First-principles data

We ran r²SCAN on the SnBi2FeO6(010) surface in #14 (t_film = 9.0 Å) and found that its net moment is 0.40 μB/atom. When Nb4InC2Bi in P-6m2 is calculated with GGA-PBEsol, the density of states within about 0.2 eV of the Fermi level is 0.473 states/eV per atom, the shear modulus (Hill average) is 72.46 GPa, the Young's modulus (Hill average) is 189.8 GPa, the elastic constant C11 is 266.9 GPa, the elastic constant C12 is 108.9 GPa and the elastic constant C13 is 128.7 GPa. When Zr2NiIr3 in R-3m is calculated with r²SCAN, the volume is 16.0 Å³/atom. When Pt3Ge2Si2 in #2 is calculated with r²SCAN, the density of states within about 0.4 eV of the Fermi level is 0.285 states/eV per atom. We ran vdW-DF-C09 on In3Ba7O2 in #10 and found that its density of states within about 0.4 eV of the Fermi level is 0.603 states/eV per atom. When substitutional antimony on the silicon site (SbSi) (8-fold site) in Ni4CaSi6 in #121 (1 out of 18) is calculated with HSE, the density of states within about 0.4 eV of the Fermi level is 0.260 states/eV per atom. We ran LDA on substitutional lithium on the magnesium site (LiMg) (next to 1 Au, 8 Mg and 3 Pt) in Au2Pt2Mg7 in #44 (Li doping level: 7.14%) and found that its density of states within about 0.4 eV of the Fermi level is 0.338 states/eV per atom. We ran GGA-PBEsol on Ni substituting for Mn in CuMn4GaSe8 in I-4m2 (1 in 8) (remark: doubtful) and found that its density of states within about 0.4 eV of the Fermi level is 0.611 states/eV per atom, its spin polarisation near the Fermi level is -4.54 %, its net spin moment of the cell is 22.43 μB and its largest spin moment on one atom is 3.433 μB. We ran PBEsol+D3(BJ) on Cd3BeTe2Se2 in #35 and found that its calculated band gap is 0.83 eV. We ran r2SCAN+rVV10 on a (0001)-cut slab of SnAg3 (around 7 Å in thickness) (remark: doubtful) and found that its density of states within about 0.2 eV of the Fermi level is 0.329 states/eV per atom. We ran GGA-PBEsol on substitutional bromine on the tellurium site (BrTe) (next to 6 Pb) in SnPb2STe2 in #156 (1 out of 8) and found that its calculated gap between filled and empty levels is 0.000 eV. We ran BEEF-vdW on a neutral Sc-on-Mg antisite in MgSc2InN in P4/mmm (30-atom cell, from the pure elements) (remark: doubtful: it includes the strain energy of another functional's geometry) and found that its defect formation energy is -0.99 eV.